First-principles data

r2SCAN+rVV10 run on LaYbSe3(011) slab (space group No. 63), Se termination above Se, Se and La2Yb2 finished: site-projected magnetic moment of the outermost Yb atoms = 0.62 μ_B
hybrid DFT (HSE06) run on Mn3Nb(PO4)4(01-1) slab (space group No. 1), half a plane of O termination above P and O, from the bulk band edges finished: E_vac − E_CBM = 6.51 eV
r2SCAN with HSE06 band edges run on Zn2Ti3O8 (space group No. 212), O self-interstitial finished: (1+/0) charge transition level above the VBM = 1.27 eV, (1+/0) charge transition level below the CBM = 3.14 eV, (0/2-) charge transition level above the VBM = 2.91 eV, (0/2-) charge transition level below the CBM = 1.50 eV
r2SCAN with HSE06 band edges run on ordered Ga1.5Al0.5O3 (space group No. 2), Si replacing Al, at the chemical potential limit most favorable to the defect finished: formation energy E_f of the defect with charge +1 for a Fermi level at the top of the valence band = -2.27 eV, formation energy E_f of the defect with charge 0 for a Fermi level at the top of the valence band = 2.32 eV